At the r2SCAN meta-GGA level, Cu1 Ni1 Zn2 (P4/mmm, No. 123) shows an imaginary part of the interband dielectric function at 3 eV of 14 and an imaginary part of the interband dielectric function at 5 eV of 9.2.
At the r²SCAN+rVV10 level, Y3ZnC3 (Pmma) shows a partial DOS of Y 4d states at E_F per eV and Y atom of 0.37, a partial DOS of Zn 3d states at E_F per eV and Zn atom of 0.011 and a partial DOS of C 2p states at E_F per eV and C atom of 0.13.
According to r²SCAN+rVV10, Bi4 Ga1 Sr2 (I4/mmm, No. 139) has a theoretical band gap of 0.0 eV.
At the r2SCAN meta-GGA level, Ca5 Ge2 P6 (Pbam, No. 55) shows an average electron effective mass of 0.18 mₑ.
According to r2SCAN meta-GGA, Rh1 Ta3 Zr2 (P6_3/mmc, No. 194) has a shortest Ta–Rh bond length of 2.70 Å and a shortest Zr–Ta bond length of 3.09 Å.
According to r2SCAN meta-GGA, Ni2BiAs (Pbcm) has a partial DOS of Ni 3d states at E_F per eV and Ni atom of 0.63, a partial DOS of Bi 6s states at E_F per eV and Bi atom of 0.064, a partial DOS of Bi 6p states at E_F per eV and Bi atom of 0.37, a partial DOS of As 4s states at E_F per eV and As atom of 0.070 and a partial DOS of As 4p states at E_F per eV and As atom of 0.43.
According to r²SCAN+rVV10, LiTlPbI4 (P21/m) has an average volume per atom of 37 Å³/atom.
According to r2SCAN meta-GGA, Ca1 Mo1 O6 Sr2 (Pmmn, No. 59) has a VB1–VB2 splitting of 0.00 eV.
According to r2SCAN meta-GGA, Nb2MnCo3 (R-3m) has a niobium electric field gradient (V_zz) of -1.62 ×10²¹ V/m², an EFG asymmetry parameter η at the Nb site of 0.50, a magnitude of C_Q(Nb) of 12.6 MHz, a frequency of the uppermost Nb NQR line of 2.05 MHz, a manganese electric field gradient (V_zz) of -2.04 ×10²¹ V/m² and an EFG asymmetry parameter η at the Mn site of 0.09.
According to r2SCAN meta-GGA, Ca1 Mo1 O6 Se1 (P-1, No. 2) has an energy above the convex hull of 0.0 meV atom⁻¹, a cohesive energy per atom of 5.13 eV per atom and a crystallographic density D_x of 4.33 g/cc.
At the r2SCAN meta-GGA level, Al1 As2 K1 O7 (P-1, No. 2) shows a 11 component of the elastic stiffness tensor in Voigt notation of 141 GPa, a 12 component of the elastic stiffness tensor in Voigt notation of 45.7 GPa, a 13 component of the elastic stiffness tensor in Voigt notation of 15.2 GPa, a 22 component of the elastic stiffness tensor in Voigt notation of 144 GPa, a 23 component of the elastic stiffness tensor in Voigt notation of 25.2 GPa and a 33 component of the elastic stiffness tensor in Voigt notation of 107 GPa.
At the r2SCAN meta-GGA level, AuCu3-type TmTl3 (remark: 4f levels left out) shows a theoretical energy gap including spin-orbit interaction of 0.00 eV.